Computed values

r²SCAN on HSE06 geometries predicts that the complex formed by an O interstitial and Au at a substitutional site in diamond cubic Si (charge 0, spin 1/2, about Cs symmetry, nucleus: Si with 4 Si at 2.35 to 2.36 Å, 2.36 Å from the atom with the most spin, mean of 2 alike) has a Voronoi atomic spin population ρ of 0.038 electrons.